Calculated properties

amorphous Al2O3 on amorphous InGaZnO4, Zn atom (bonded to 3 O at 1.84 to 1.99 Å; 4.0 Å from the defect's centre; 0.4 Å into the amorphous InGaZnO4 from the interface) at N on O's site with added H (charge +5; spin moment 1 μB; 3.7 Å into the amorphous InGaZnO4 from the interface) in a stack by HSE06 ΔSCF (remark: atoms' shifts narrowly missed their lab check; one small model of the interface; the mean of any spin-split line; includes a wider rearrangement of the stack; an unsure alignment; atoms move off their sites) -> change in the same atom's Zn 2p binding energy on introducing the defect 2.15 eV
a-InGaZnO (In:Ga:Zn = 3:1:1), Zn atom (neighbours O at 1.94, 1.98 and 2.08 Å; H at 1.61 Å; nearest metal Ga at 2.87 Å; 1.61 Å from the defect) at an O vacancy with one H 2.7 Å away (charge -1; as H on metal; the missing O was bonded to 2 In and 1 Ga; the metals nearest to the vacant site are In at 1.5 Å, Ga at 1.7 Å, In at 2.9 Å, Zn at 3.2 Å and In at 3.3 Å) by LAK ΔSCF on r2SCAN geometries (remark: not checked against measurements; a learned potential made the glass; metals trap two of the electrons, and in HSE06 such forms are almost never as stable as charge +1; includes a lasting rearrangement of the glass; without the cell's charged background, about 0.2 eV higher per unit of positive charge) -> Zn 2p XPS binding energy shift vs. the mean over Zn atoms in the defect-free film -0.27 eV
amorphous indium zinc oxide with an atomic In:Zn ratio of 1:2, Zn atom (neighbours O at 1.95, 1.97, 2.01 and 2.03 Å; nearest metal Zn at 3.06 Å), pristine, quenched model 6 by LAK ΔSCF on r2SCAN geometries (remark: not checked against measurements; a learned potential made the glass) -> Zn 2p XPS binding energy shift vs. the mean over Zn atoms in the defect-free film -0.02 eV
a-InGaZnO (In:Ga:Zn = 1:2:1), Zn atom (neighbours O at 1.91, 1.96, 2.04 and 2.05 Å; nearest metal Ga at 2.98 Å; 2.41 Å from the defect) at interstitial H (charge +1; as a hydroxyl; nearest metals Zn at 2.4 Å, Ga at 2.5 Å, In at 2.7 Å, Zn at 2.8 Å and Zn at 2.9 Å) by HSE06 ΔSCF on r2SCAN geometries (remark: not checked against measurements; a learned potential made the glass; without the cell's charged background, about 0.2 eV higher per unit of positive charge) -> Zn 2p XPS binding energy shift vs. the mean over Zn atoms in the defect-free film 0.97 eV
a-InGaZnO (In:Ga:Zn = 1:3:6), Zn atom (with a share of the trapped electrons; neighbours O at 1.93, 2.04 and 2.06 Å; nearest metal Ga at 2.53 Å; 1.64 Å from the defect) at an O vacancy (charge 0; the missing O was bonded to 1 Ga and 3 Zn; nearest metals Ga at 1.6 Å, Zn at 1.6 Å, Zn at 2.1 Å, Zn at 2.4 Å and Ga at 3.4 Å) by LAK ΔSCF on r2SCAN geometries (remark: not checked against measurements; a learned potential made the glass) -> Zn 2p XPS binding energy shift vs. the mean over Zn atoms in the defect-free film 0.01 eV
amorphous gallium zinc oxide with an atomic Ga:Zn ratio of 1:2, Zn atom (neighbours O at 1.85, 1.90, 2.03 and 2.31 Å; nearest metal Zn at 2.82 Å; 2.3 Å from the defect) at an O vacancy (charge +2; the missing O was bonded to 1 Ga and 2 Zn; nearest metals Zn at 2.3 Å, Zn at 2.6 Å, Ga at 2.9 Å, Zn at 3.1 Å and Zn at 3.1 Å) by r2SCAN ΔSCF (remark: not checked against measurements; a learned potential made the glass; without the cell's charged background, about 0.2 eV higher per unit of positive charge) -> Zn 2p XPS binding energy shift vs. the mean over Zn atoms in the defect-free film 0.56 eV
amorphous In-Ga-Zn oxide (In:Ga:Zn = 1:1:2), Zn atom (neighbours O at 1.86, 1.98 and 2.02 Å; H at 1.63 Å; nearest metal Ga at 2.90 Å; 1.63 Å from the defect) at interstitial H (charge -1; as H on metal; nearest metals Zn at 1.6 Å, In at 1.9 Å, Ga at 2.5 Å, Ga at 3.0 Å and Ga at 3.4 Å) by r2SCAN ΔSCF (remark: not checked against measurements; a learned potential made the glass; usually not the lowest form at this charge; includes a lasting rearrangement of the glass; without the cell's charged background, about 0.2 eV higher per unit of positive charge) -> Zn 2p XPS binding energy shift vs. the mean over Zn atoms in the defect-free film -0.17 eV
a-Al2O3/a-InGaZn4O7 stack, Zn atom (bonded to 3 O at 1.97 to 2.07 Å and 1 N at 2.00 Å; bonded to the added N; 3.1 Å into the amorphous InGaZn4O7 from the interface) at an O vacancy with added N (charge +4; spin moment 1 μB; 1.7 Å into the amorphous InGaZn4O7 from the interface) in a stack by PBEsol ΔSCF on HSE06 geometries (remark: atoms' shifts narrowly missed their lab check; one small model of the interface; the mean of any spin-split line; includes a wider rearrangement of the stack; atoms move off their sites) -> Zn 2p binding energy shift relative to the average inside the defect-free amorphous InGaZn4O7 1.11 eV
amorphous InGaZnO4 (cooled at 270 K/ps), metal with a share of the trapped electrons at an O vacancy holding one H (charge -1; with two electrons trapped on metals) by r2SCAN ΔSCF (remark: not checked against measurements; a learned potential made the glass; without the cell's charged background, about 0.2 eV higher per unit of positive charge; most sites may ionize in a larger cell; most sites include a lasting rearrangement of the glass; most sites are probably less stable than at charge +1) -> Zn 2p BE shift vs. the defect-free film's Zn mean (average of 11 Zn sites) -0.06 eV, ΔE_B(Zn 2p) relative to the Zn average in the defect-free film (minimum of 11 Zn sites) -1.06 eV, E_b(Zn 2p, highest of 11 Zn sites) − E_b(Zn 2p, defect-free film mean) 0.54 eV
amorphous In-Ga-Zn oxide (In:Ga:Zn = 1:4:1), Zn atom (neighbours O at 2.00, 2.01, 2.03, 2.08 and 2.31 Å; nearest metal Zn at 2.88 Å), defect-free, quenched sample 3 by LAK ΔSCF on r2SCAN geometries (remark: not checked against measurements; a learned potential made the glass) -> Zn 2p XPS binding energy shift vs. the mean over Zn atoms in the defect-free film 0.12 eV
amorphous In-Ga-Zn oxide (In:Ga:Zn = 5:1:3), Zn atom (with a share of the trapped electrons; neighbours O at 1.98, 2.00 and 2.04 Å; nearest metal In at 2.58 Å; 2.99 Å from the defect) at interstitial H (charge -1; as a hydroxyl; nearest metals In at 2.5 Å, In at 2.6 Å, In at 2.6 Å, Ga at 2.7 Å and Zn at 3.0 Å) by LAK ΔSCF on r2SCAN geometries (remark: not checked against measurements; a learned potential made the glass; it may ionize in a larger cell; metals trap two of the electrons, and in HSE06 such forms are almost never as stable as charge +1; without the cell's charged background, about 0.2 eV higher per unit of positive charge) -> Zn 2p XPS binding energy shift vs. the mean over Zn atoms in the defect-free film -0.18 eV
a-SiO2/a-InGaZnO4 stack, Zn atom (bonded to 4 O at 1.94 to 2.22 Å and 1 Cl at 2.43 Å; bonded to the added Cl; 0.2 Å into the amorphous InGaZnO4 from the interface) at an O vacancy with added Cl (charge +1; 2.5 Å into the amorphous InGaZnO4 from the interface) in a stack by HSE06 ΔSCF (remark: atoms' shifts narrowly missed their lab check; one small model of the interface; includes a wider rearrangement of the stack) -> change in the same atom's Zn 2p binding energy on introducing the defect 0.71 eV
amorphous In-Zn oxide (In:Zn = 1:1), Zn atom (neighbours O at 2.06, 2.07, 2.09 and 2.29 Å; H at 1.74 Å; nearest metal Zn at 2.78 Å; 1.74 Å from the defect) at an O vacancy with one H 2.3 Å away (charge -1; as H on metal; the missing O was bonded to 1 In and 3 Zn; the metals nearest to the vacant site are In at 1.9 Å, Zn at 2.0 Å, Zn at 2.2 Å, Zn at 2.2 Å and In at 3.0 Å) by LAK ΔSCF on r2SCAN geometries (remark: not checked against measurements; a learned potential made the glass; it may ionize in a larger cell; metals trap two of the electrons, and in HSE06 such forms are almost never as stable as charge +1; without the cell's charged background, about 0.2 eV higher per unit of positive charge) -> Zn 2p XPS binding energy shift vs. the mean over Zn atoms in the defect-free film 0.03 eV
amorphous In-Ga-Zn oxide (In:Ga:Zn = 4:1:1), metal atom (of those within 4 Å) whose 1s level changes most at interstitial H (charge +1) by r2SCAN ΔSCF (remark: not checked against measurements; a learned potential made the glass; without the cell's charged background, about 0.2 eV higher per unit of positive charge; some sites include a lasting rearrangement of the glass) -> Zn 2p BE shift vs. the defect-free film's Zn mean (average of 4 Zn sites) -0.01 eV, ΔE_B(Zn 2p) relative to the Zn average in the defect-free film (minimum of 4 Zn sites) -0.47 eV, E_b(Zn 2p, highest of 4 Zn sites) − E_b(Zn 2p, defect-free film mean) 0.36 eV
a-InGaZnO (In:Ga:Zn = 3:1:2), metal atom (of those within 4 Å) whose 1s level changes most at interstitial H (charge +1) by HSE06 ΔSCF on r2SCAN geometries (remark: not checked against measurements; a learned potential made the glass; without the cell's charged background, about 0.2 eV higher per unit of positive charge; some sites include a lasting rearrangement of the glass) -> Zn 2p BE shift vs. the defect-free film's Zn mean (average of 11 Zn sites) 0.12 eV, ΔE_B(Zn 2p) relative to the Zn average in the defect-free film (minimum of 11 Zn sites) -0.52 eV, E_b(Zn 2p, highest of 11 Zn sites) − E_b(Zn 2p, defect-free film mean) 0.49 eV, ΔE_B(Zn 2p) relative to the Zn average in the defect-free film (mean of the 7 sites coordinated to 4 O) 0.15 eV, ΔE_B(Zn 2p) relative to the Zn average in the defect-free film (mean of the 4 sites coordinated to 5 O) 0.08 eV
amorphous gallium zinc oxide with an atomic Ga:Zn ratio of 1:5, Zn atom (with a share of the trapped electrons; neighbours O at 1.99, 2.00 and 2.12 Å; nearest metal Ga at 2.43 Å; 2.71 Å from the defect) at interstitial H (charge -1; as a hydroxyl; nearest metals Zn at 2.4 Å, Zn at 2.6 Å, Zn at 2.7 Å, Zn at 2.7 Å and Zn at 2.7 Å) by r2SCAN ΔSCF (remark: not checked against measurements; a learned potential made the glass; metals trap two of the electrons, and in HSE06 such forms are almost never as stable as charge +1; includes a lasting rearrangement of the glass; without the cell's charged background, about 0.2 eV higher per unit of positive charge) -> Zn 2p XPS binding energy shift vs. the mean over Zn atoms in the defect-free film -0.05 eV
a-HfO2/a-InGaZnO4 stack, Zn atom (bonded to 4 O at 1.90 to 2.05 Å; 3.6 Å from the defect's centre; 1.2 Å into the amorphous HfO2 from the interface) at an O vacancy (charge 0; 2.4 Å into the amorphous InGaZnO4 from the interface) in a stack by r2SCAN ΔSCF on HSE06 geometries (remark: atoms' shifts narrowly missed their lab check; one small model of the interface; includes a wider rearrangement of the stack; atoms move off their sites) -> change in the same atom's Zn 2p binding energy on introducing the defect 0.12 eV
amorphous Al2O3 on amorphous InGa3Zn2O8, Zn atom (bonded to 4 O at 2.00 to 2.05 Å; bonded to the added O; 5.9 Å into the amorphous InGa3Zn2O8 from the interface) at interstitial O (charge -2; 6.5 Å into the amorphous InGa3Zn2O8 from the interface) in a stack by PBEsol ΔSCF on HSE06 geometries (remark: atoms' shifts narrowly missed their lab check; one small model of the interface; includes a wider rearrangement of the stack; atoms move off their sites) -> Zn 2p binding energy shift relative to the average inside the defect-free amorphous InGa3Zn2O8 -0.04 eV, Zn 2p core-level shift in the initial-state approximation, relative to the average for atoms inside the amorphous InGa3Zn2O8 in the absence of the defect -0.17 eV, Zn 2p CLS, screening part (ref. mean line inside defect-free a-InGa3Zn2O8) 0.13 eV
amorphous In-Zn oxide (In:Zn = 1:3), Zn atom (with a share of the trapped electrons; neighbours O at 1.96, 2.01 and 2.01 Å; nearest metal Zn at 2.80 Å; 1.48 Å from the defect) at an O vacancy (charge 0; the missing O was bonded to 1 In and 3 Zn; nearest metals Zn at 1.5 Å, Zn at 1.5 Å, In at 2.1 Å, Zn at 2.5 Å and Zn at 3.0 Å) by HSE06 ΔSCF on r2SCAN geometries (remark: not checked against measurements; a learned potential made the glass; it may ionize in a larger cell) -> Zn 2p XPS binding energy shift vs. the mean over Zn atoms in the defect-free film 0.02 eV
a-InGaZnO (In:Ga:Zn = 2:1:2), metal with a share of the trapped electrons at interstitial H (charge -1; with two electrons trapped on metals) by HSE06 ΔSCF on r2SCAN geometries (remark: not checked against measurements; a learned potential made the glass; without the cell's charged background, about 0.2 eV higher per unit of positive charge; most sites may ionize in a larger cell; most sites include a lasting rearrangement of the glass; most sites are probably less stable than at charge +1) -> Zn 2p BE shift vs. the defect-free film's Zn mean (average of 13 Zn sites) -0.22 eV, ΔE_B(Zn 2p) relative to the Zn average in the defect-free film (minimum of 13 Zn sites) -0.88 eV, E_b(Zn 2p, highest of 13 Zn sites) − E_b(Zn 2p, defect-free film mean) 0.26 eV
amorphous Ga-Zn oxide (Ga:Zn = 1:1), Zn atom (neighbours O at 1.98, 1.98, 2.00, 2.15 and 2.25 Å; nearest metal Zn at 2.77 Å), defect-free, quenched sample 4 by HSE06 ΔSCF on r2SCAN geometries (remark: not checked against measurements; a learned potential made the glass) -> Zn 2p XPS binding energy shift vs. the mean over Zn atoms in the defect-free film -0.28 eV
a-InGaZnO (In:Ga:Zn = 10:1:1), Zn atom (neighbours O at 1.90, 1.94, 2.02, 2.19 and 2.23 Å; nearest metal In at 2.93 Å), pristine, quenched model 5 by HSE06 ΔSCF on r2SCAN geometries (remark: not checked against measurements; a learned potential made the glass) -> Zn 2p XPS binding energy shift vs. the mean over Zn atoms in the defect-free film -0.38 eV
a-HfO2/a-InGaZn4O7 stack, Zn atom (bonded to 3 O at 1.99 to 2.06 Å and 1 N at 2.00 Å; bonded to the added N; 7.0 Å into the amorphous InGaZn4O7 from the interface) at N on O's site with added H (charge 0; 6.8 Å into the amorphous InGaZn4O7 from the interface) in a stack by HSE06 ΔSCF (remark: atoms' shifts narrowly missed their lab check; one small model of the interface) -> Zn 2p binding energy shift relative to the average inside the defect-free amorphous InGaZn4O7 -0.13 eV
amorphous In-Ga-Zn oxide (In:Ga:Zn = 1:3:2), Zn atom (neighbours O at 1.96, 2.07 and 2.23 Å; H at 1.56 Å; nearest metal Zn at 2.79 Å; 1.56 Å from the defect) at interstitial H (charge -1; as H on metal; nearest metals Zn at 1.6 Å, Ga at 1.9 Å, Ga at 2.7 Å, Zn at 2.7 Å and Zn at 3.6 Å) by LAK ΔSCF on r2SCAN geometries (remark: not checked against measurements; a learned potential made the glass; usually not the lowest form at this charge; without the cell's charged background, about 0.2 eV higher per unit of positive charge) -> Zn 2p XPS binding energy shift vs. the mean over Zn atoms in the defect-free film 0.17 eV
amorphous indium zinc oxide with an atomic In:Zn ratio of 1:5, Zn atom (neighbours O at 1.89 and 1.89 Å; H at 1.60 Å; nearest metal Zn at 2.81 Å; 1.6 Å from the defect) at an O vacancy holding two H (charge 0; as two H on metals; the missing O was bonded to 2 In and 2 Zn; nearest metals Zn at 1.9 Å, In at 2.2 Å, In at 2.5 Å, Zn at 2.7 Å and Zn at 3.6 Å) by HSE06 ΔSCF on r2SCAN geometries (remark: not checked against measurements; a learned potential made the glass) -> Zn 2p XPS binding energy shift vs. the mean over Zn atoms in the defect-free film 0.99 eV
a-InGaZnO (In:Ga:Zn = 2:1:1), Zn atom (neighbours O at 1.88, 2.05, 2.07 and 2.41 Å; H at 1.80 Å; nearest metal In at 2.83 Å; 1.8 Å from the defect) at an O vacancy holding one H (charge -1; as H on metal; the missing O was bonded to 1 Ga and 2 Zn; nearest metals Zn at 1.6 Å, Ga at 1.6 Å, Zn at 2.6 Å, Zn at 2.7 Å and Zn at 3.4 Å) by LAK ΔSCF on r2SCAN geometries (remark: not checked against measurements; a learned potential made the glass; it may ionize in a larger cell; metals trap two of the electrons, and in HSE06 such forms are almost never as stable as charge +1; without the cell's charged background, about 0.2 eV higher per unit of positive charge) -> Zn 2p XPS binding energy shift vs. the mean over Zn atoms in the defect-free film -0.16 eV